DFT results

| crystal | space group | system | functional | remark | ¹¹⁹Sn isotropic hyperfine parameter [MHz] | anisotropic ¹¹⁹Sn hyperfine coupling constant b (A∥ = a + 2b) [MHz] |
|---|---|---|---|---|---|---|
| rutile SnO2 | P4_2/mnm, #136 | zinc substitutional on tin paired with a niobium substitutional on tin, charge 0, spin 1/2, about Cs symmetry, nucleus: Sn with 6 O at 2.01 to 2.08 Å, 4.7 Å from the atom with the most spin | DD-PBE0 on HSE06 geometries | the isotropic part lacks core polarization | 14.6 | 0.33 |